{"formula": "NiTe2V2O10", "sg": "P-1", "case": "Vac_O^{0} center (next to 1 Te and 2 V), 30 atoms/cell", "xc": "PBEsol", "mean outward NN displacement Δr around the defect [Å]": -0.089, "largest displacement of a host atom [Å]": 0.463}
{"formula": "ZrIr5P", "sg": "P4/mmm", "case": "Na_Zr center, site fraction 1/4", "xc": "PBEsol+SOC", "ΔE_sub [eV]": 5.78}
{"formula": "Ni6SnGeSe8", "sg": "Imm2", "xc": "HSE12", "mean density of states in a window of roughly ±0.4 eV centred on EF [states/eV per atom]": 0.513}
{"formula": "SrLaRu2Ge2", "sg": "P4mm", "case": "Zn substituting for Ge (site 1 of 2), 1 in 8", "xc": "AM05", "mean density of states in a window of roughly ±0.4 eV centred on EF [states/eV per atom]": 0.637}
{"formula": "ZrSn3S7Se", "sg": "P1", "case": "V_S^{0} center (site 1 of 7), 24-site supercell, all Δμ = 0 relative to the elemental phases", "xc": "MACE-MPA-0+D3(BJ) (machine-learned potential)", "defect formation energy [eV]": 1.74}
{"formula": "NiSe2 (nickel diselenide)", "sg": "I4_1/amd", "case": "(1 1 0) surface plane, 9.7 Å thick film", "xc": "r2SCAN", "E_surf [J/m²]": 0.43}
{"formula": "orthorhombic silicon disulfide", "case": "Pt_Si center, site fraction 1/16", "xc": "HSE06+D3", "unit-cell parameter a [Å]": 5.526, "b-axis length [Å]": 10.09, "c-axis lattice parameter [Å]": 5.619, "average distance from the dopant site to its 4 nearest neighbors [Å]": 2.248, "relative change in volume per atom [%]": 0.609}
{"formula": "L21 Ni2MnIn", "case": "(1 1 0) surface plane, 6.3 Å thick film", "xc": "PBEsol", "mean density of states in a window of roughly ±0.2 eV centred on EF [states/eV per atom]": 0.663, "spin polarization near the Fermi level [%]": -22.10, "maximum site-projected spin moment [Bohr magnetons]": 3.731}